{"compound": "Mg6ZnO7", "space_group": "I4/mmm, #139", "system": "Ag_{Mg} center (site 3 of 3), x_Ag = 16.7%", "method": "HSE", "theoretical maximum gap around the Fermi energy [eV]": 0.347, "theoretical highest occupied to lowest unoccupied eigenvalue gap [eV]": 0.000}
{"compound": "Cr3GaC2", "space_group": "P63/mmc, #194", "system": "Va_{Cr} (q = 0) center (6-fold site), 48-atom supercell", "method": "PBEsol+DMFT", "largest paramagnetic-state d-shell local moment at long times [Bohr magnetons]": 0.828, "largest equal-time local magnetic moment of any d shell [Bohr magnetons]": 2.086}
{"compound": "PtPd8Sn2", "system": "slab model of the (001) surface, ca. 12 Å thick, in the ordered crystal's own setting, outermost Pd sites occupied by Au", "method": "AM05", "work function φ [eV]": 4.58}
{"compound": "ZrTiZn4", "space_group": "F-43m, #216", "system": "Ni_{Zn} center, 1/16 substitution", "method": "HSE", "energy of substitution [eV]": -0.02}
{"compound": "Ti3WAl2C2 (11-20)", "space_group": "P3m1, #156", "system": "6.0 Å slab", "method": "HSE03", "remark": "doubtful: it includes the strain energy of another functional's geometry", "surface energy σ [J m-2]": 2.73}
{"compound": "Co3Ag3Cu", "space_group": "R3m, #160", "method": "r²SCAN", "mean density of states in a window of roughly ±0.4 eV centred on EF [states/eV per atom]": 0.582, "near-EF spin polarization [%]": -56.34, "largest on-site spin moment [Bohr magnetons]": 2.013}
{"compound": "BaMnS2O8", "space_group": "P321, #150", "system": "Mn_{i} (q = 0) center, 36-atom supercell", "method": "r²SCAN+rVV10", "net μ_spin per cell [Bohr magnetons]": 18, "largest on-site spin moment [Bohr magnetons]": 4.170}
{"compound": "Cs2SiS3", "space_group": "C2/m", "system": "neutral Si vacancy, 36-atom cell", "method": "HSE", "theoretical maximum gap around the Fermi energy [eV]": 1.769, "theoretical highest occupied to lowest unoccupied eigenvalue gap [eV]": 1.471, "net μ_spin per cell [Bohr magnetons]": 2, "largest on-site spin moment [Bohr magnetons]": 0.514}
{"compound": "Ti4Rh3", "space_group": "R-3", "system": "neutral Rh-on-Ti antisite (next to 7 Rh and 1 Ti), 28-atom cell, Rh-rich", "method": "r²SCAN", "defect formation energy [eV]": -1.22}
{"compound": "FrNa2Bi", "space_group": "Pmmn", "method": "HSE", "remark": "doubtful: the gap is so narrow that the bands may be crossed or inverted", "theoretical direct band gap [eV]": 0.191}
{"compound": "BaAgBi", "space_group": "P4/nmm, #129", "system": "Mg_{Ag} center, 1/8 substitution", "method": "r²SCAN", "lattice parameter along the a axis [Å]": 5.096, "unit-cell parameter c [Å]": 7.734, "mean dopant–neighbour distance over the 4 closest atoms [Å]": 3.041, "ΔV_atom/V_atom [%]": 0.765}
{"compound": "RuNi3Cu2 (11-20)", "space_group": "P3m1, #156", "system": "3.8 Å slab", "method": "r²SCAN", "remark": "doubtful", "surface energy σ [J m-2]": 2.25}
{"compound": "Ti3Te4", "system": "slab model of the (110) surface, approximately 7 Å thick, with Se on the outermost Te sites", "method": "GGA-PBEsol", "work function φ [eV]": 4.52}
{"compound": "Na2CdSnCl6", "space_group": "R3, #146", "system": "I_{Cl} center (site 1 of 2), 1/24 substitution", "method": "LDA", "theoretical maximum gap around the Fermi energy [eV]": 2.533, "theoretical highest occupied to lowest unoccupied eigenvalue gap [eV]": 2.533}
{"compound": "IrNi", "space_group": "R-3m, #166", "system": "Cu_{Ni} center, 1/16 substitution", "method": "PET-OMat-S (machine-learned potential)", "energy of substitution [eV]": 0.18}
{"compound": "BaIrAlO6 (11-20)", "space_group": "P312, #149", "system": "5.1 Å slab", "method": "MACE-MPA-0+D3(BJ) (machine-learned potential)", "surface energy σ [J m-2]": 0.76}
{"compound": "Mn8P2Sb5As", "space_group": "Cm", "method": "r²SCAN", "remark": "doubtful: it relaxed to a cell whose proportions differ from the given one's by over 8%", "net spin moment [μ_B/atom]": 1.84}
{"compound": "CaZnIn (10-10)", "space_group": "P-62m, #189", "system": "6.3 Å slab", "method": "r²SCAN", "remark": "doubtful", "mean density of states in a window of roughly ±0.2 eV centred on EF [states/eV per atom]": 0.799}
{"compound": "KNaPb2Br6", "space_group": "R3", "method": "r²SCAN", "theoretical maximum gap around the Fermi energy [eV]": 3.150, "theoretical highest occupied to lowest unoccupied eigenvalue gap [eV]": 3.150}
{"compound": "Zr2V3Ir (10-10)", "space_group": "P63/mmc, #194", "system": "4.4 Å slab", "method": "r²SCAN+SOC", "work function φ [eV]": 3.52}
{"compound": "TiVO4", "space_group": "P212121", "method": "optB88-vdW", "remark": "doubtful: it includes the strain energy of another functional's geometry", "E_form [eV per atom]": -2.96}
{"compound": "MgCoCuO3", "space_group": "Pmn21", "method": "HSE", "largest on-site spin moment [Bohr magnetons]": 2.638}
{"compound": "Zr4VCN4", "space_group": "I4mm", "method": "GGA-PBEsol", "isotropic aggregate VS [km s⁻¹]": 4.750, "elastic-constant Debye temperature TD [K]": 696.5}
{"compound": "TiPd2", "space_group": "I4/mmm, #139", "system": "Au_{Pd} center, 1/18 substitution", "method": "MS2", "remark": "doubtful: it includes the strain energy of another functional's geometry", "energy of substitution [eV]": -0.01}